Q: What does r²SCAN+rVV10 give for the etch step (*C)2(*CH)CH + H(g) → (*C)(*CH)CH2 + *C• (H• breaking the C-C back bond) on diamond(100)-2×1 with two H per surface dimer, one on each atom (surface unit cell of 1.01 nm²)?
A: The QTAIM charge of the reacting H atom in the transition state is -0.06 e.

Task: estimate the r²SCAN+rVV10 result for the reaction Ta-N-H* + Ti(NMe2)4 → Ta-N-Ti(NMe2)3* + HNMe2 (next cycle's ligand exchange; following N-H* + TaCl5 → N-TaCl4* + HCl and then N-TaCl4* + NH3 → N-TaCl3(NH2)* + HCl and then N-TaCl3(NH2)* + NH3 → N-TaCl2(NH2)2* + HCl and then N-TaCl2(NH2)2* + NH3 → N-TaCl(NH2)3* + HCl and then N-TaCl(NH2)3* + NH3 → N-Ta(NH2)4* + HCl; the grafted Ta is bonded to one NH of the surface) on β-Si<sub>3</sub>N<sub>4</sub>(0001) terminated with 6.0 NH<sub>2</sub> and 6.0 NH groups per nm² (1.50 nm² surface cell) (remark: other bonds change too; charges from the smooth valence density).
Answer: Bader atomic charge on the reacting H centre at the saddle point 0.48 e and Bader atomic charge on the reacting Ti centre at the saddle point 2.13 e

Q: What does r²SCAN+rVV10 give for the etch step *OH + *OH → *O + H2O(g) (H2O forming from OH and a neighbouring OH; once the site has reacted with 2 HF) on bare (010) surface of β-Ga<sub>2</sub>O<sub>3</sub> (1.37 nm² supercell) (remark: the saddle covers only a later part of the step; the surface is metastable, as it has a lower form; charges from the smooth valence density)?
A: The partial charge (Bader) on the reacting hydrogen at the transition state is 0.66 e.